Calculated properties

With HSE06 on r2SCAN geometries, we obtain for GaSb (F-43m) with C on 6.25% of the Ga sites (1.1×10²¹ cm⁻³) (periodic array of neutral dopants, at the undoped r2SCAN+rVV10 lattice, no spin-orbit coupling) (remark: not checked against measurements; unreliable, as the coarse k-mesh may polarize the carriers falsely; its carriers are neither clearly free nor bound) a spin splitting of the valence band edge (minority minus majority) of 0.016 eV.